Simulation summary

HSE06 on r2SCAN geometries run on amorphous Ga2O3, Ga atom (neighbours O at 1.85, 1.88, 1.91, 1.95 and 2.03 Å; nearest metal Ga at 2.85 Å; 5.25 Å from the defect) at an O vacancy holding one H (charge 0; as H on metal; the missing O was bonded to 3 Ga; nearest metals Ga at 1.8 Å, Ga at 2.2 Å, Ga at 2.2 Å, Ga at 3.0 Å and Ga at 3.2 Å) (remark: not checked against measurements; a learned potential made the glass; this method's Ga and In couplings were 30 to 70% too small in two measured radicals; the isotropic part lacks core polarization; this form is never the stable one in HSE06) finished: isotropic ⁶⁹Ga hyperfine coupling = 52.5 MHz, principal ⁶⁹Ga hyperfine value (smallest in size) = 50.6 MHz, principal ⁶⁹Ga hyperfine value (middle in size) = 50.7 MHz, principal ⁶⁹Ga hyperfine value (largest in size) = 56.1 MHz
PBEsol ΔSCF on r2SCAN+rVV10 geometries run on bare Si(100) in the p(2×2) buckled-dimer reconstruction, Si atom (in ClSi; bonded to Cl, and to 3 Si of the surface) of reacted SiCl2 (split into ClSi (on Si) and Cl (on Si)), coverage 0.85 per nm² (remark: its lab check passed, but had no case like this; other products may be lower) finished: core-level Si 2p3/2 binding energy (from the vacuum level of the adsorbate-free surface, calibrated to one measured line) = 105.53 eV, core-level Si 2p3/2 binding-energy shift (relative to the substrate's own line) = 1.19 eV
LAK on r2SCAN geometries run on amorphous In-Zn mixed oxide with a molar In-to-Zn ratio of 1:5, O atom (bonded to 1 In and 3 Zn at 2.01 to 2.15 Å), defect-free, quenched sample 2 (remark: such values missed their lab check; a learned potential made the glass) finished: quadrupole coupling C_Q of ¹⁷O = -1.34 MHz
r2SCAN + spin-orbit coupling + Boltzmann transport with a constant mean free path run on LaNiSn2 (space group Cmcm), r2SCAN structure, axes a < c < b (remark: not checked against measurements) finished: transverse orbital magnetoresistance Δρ/ρ (averaged over three axes, with field times mean free path at 100 T nm) = 1.9 %, transverse orbital magnetoresistance Δρ/ρ (averaged over three axes, with field times mean free path at 1000 T nm) = 47 %, longitudinal orbital magnetoresistance Δρ/ρ (averaged over three axes, with field times mean free path at 100 T nm) = 0.80 %, longitudinal orbital magnetoresistance Δρ/ρ (averaged over three axes, with field times mean free path at 1000 T nm) = 16 %
r2SCAN+rVV10 run on a free-standing (001) film of 6 cation layers cut from non-polar orthorhombic (Pbcn) HfO2, indexed on a 4.9 × 5.7 × 5.2 Å cell, with 1 H2O taken up on each face per 28 Å² cell (remark: this method missed its lab check) finished: surface energy (mean of both faces, relative to the crystal and free H2O at 0 K) = 0.90 J/m², energy change from the bare film (per H2O taken up, negative if favorable) = -1.957 eV
rev-vdW-DF2 run on the reaction CH3CHCH2* → CH3CHCH* + H* on Al-terminated θ-CuAl2(001) finished: C-H distance in the transition state (breaking bond) = 1.83 Å, magnitude of the transition state's imaginary frequency (rigid slab) = 944 cm-1, net Bader charge on the adsorbate in the transition state = -1.98 e, zero-point correction to the forward barrier = -0.18 eV
r2SCAN+rVV10//rev-vdW-DF2 run on PtSi (space group Pnma), (102) surface, outer planes as cut: Pt/Si/Pt/Si at depths of 0.0/0.6/0.7/1.0 Å, axes: 5.7 × 3.6 × 6.0 Å (remark: not checked against measurements) finished: work function = 4.89 eV [measured: PtSi (Pnma): work function 5.4 eV (approximate mid-value of reported values)]
GGA-PBEsol run on wurtzite-type Al0.83Sc0.17N containing O at 12.5% of anion sites and charge-balancing cation vacancies at 4.17% of cation sites, stress-free, one quasi-random Al38Sc8N42O6 cell, single domain (remark: not checked against measurements) finished: piezoelectric constant e33 = 2.38 C/m², piezoelectric constant e31 = -0.85 C/m², piezoelectric constant e15 = -0.29 C/m², piezoelectric constant e31,f of a clamped film = -2.12 C/m²
ωB97M-V/C-PCM//B3LYP-D4 run on the aqueous oxidation of the Si-Si bond of Si(OH)F-Si on an edge of a ten-atom cage cut from silicon and capped with H, as on a (100) face (a cluster model of silicon) by HO2⁻, 3 further explicit waters, etchant at 1 mol/L, multistep oxidation (remark: this method missed its lab check; the change with temperature is unreliable; rough, as its top isn't a saddle) finished: log10 of the Eyring rate per bond in s⁻¹ (80 °C, 1 mol/L of etchant) = 6.7
r2SCAN + Boltzmann transport with a constant mean free path run on hexagonal Zn5La (space group P6/mmm, #191), r2SCAN structure (remark: not checked against measurements) finished: transverse orbital magnetoresistance Δρ/ρ (averaged over three axes, with field times mean free path at 100 T nm) = 1.9 %, transverse orbital magnetoresistance Δρ/ρ (averaged over three axes, with field times mean free path at 1000 T nm) = 43 %, longitudinal orbital magnetoresistance Δρ/ρ (averaged over three axes, with field times mean free path at 100 T nm) = 0.76 %, longitudinal orbital magnetoresistance Δρ/ρ (averaged over three axes, with field times mean free path at 1000 T nm) = 15 %
rev-vdW-DF2 run on the reaction CH3CN* → CH2CN* + H* on Co(0001) (remark: not checked against measurements) finished: reaction energy (each species adsorbed separately) = 0.39 eV
r²SCAN run on In on Al's site near the interface of amorphous Al2O3 on amorphous InGaZn4O7, 0.9 Å into the amorphous Al2O3 from interface 1, at a site bonded to 4 O, Fermi level at the VBM of amorphous InGaZn4O7, against tetragonal In and fcc Al (remark: one site in one model; not checked against measurements) finished: formation energy (charge 0) = 4.29 eV
HSE run on 4H-silicon carbide, (B_C + H_i) complex, in its lowest form at each charge (remark: not checked against measurements) finished: change in formation energy at a hydrostatic volume change of -1.5% (charge 0) = 137 meV, change in formation energy at a hydrostatic volume change of +1.5% (charge 0) = -135 meV, change in formation energy at -2% biaxial strain in the (001) plane (charge 0) = 314 meV, change in formation energy at +2% biaxial strain in the (001) plane (charge 0) = -306 meV, change in formation energy at -1% strain under uniaxial stress along [100] in the most favourable orientation (charge 0) = 51 meV, change in formation energy at +1% strain under uniaxial stress along [100] in the most favourable orientation (charge 0) = -80 meV
r2SCAN molecular dynamics run on rearranged amorphous Si3N4 with NH2 and NH groups, one impact of a neutral 50 eV Ar atom, incident along the normal, on a line that passes 1.12 Å from N 4.2 Å below the top and 0.41 Å from Si 5.2 Å below the top, slab at 0 K (remark: one trajectory, not a mean; a learned potential made the glass) finished: kinetic energy of the atoms that stay (at the run's end, after 451 fs) = 6.93 eV, gain in potential energy (at the run's end, after 451 fs) = 6.26 eV, energy carried off by the damping that stands for the surrounding solid (at the run's end, after 451 fs) = 34.91 eV
optB88-vdW on rev-vdW-DF2 geometries run on bare monoclinic ZrO2(-111) substrate, ordered monolayer of the alcohol C12H26O (R-OH → RO* + H*, R = dodecyl, H* on a surface anion), 4.51 molecules per nm², 2 per cell (remark: not checked against measurements; protons moved, so the layer isn't quite the equation's product) finished: reaction energy per molecule (from the uncoated surface and the gas, negative if favourable) = -2.67 eV
r2SCAN+rVV10 run on wurtzite-type ZnO with magnesium substituted on 50% of the cation sites, stress-free, one quasi-random Zn24Mg24O48 cell, single domain (remark: not checked against measurements) finished: elastic constant C11 = 207 GPa, elastic constant C12 = 119 GPa, elastic constant C13 = 107 GPa, elastic constant C33 = 182 GPa, elastic constant C44 = 47 GPa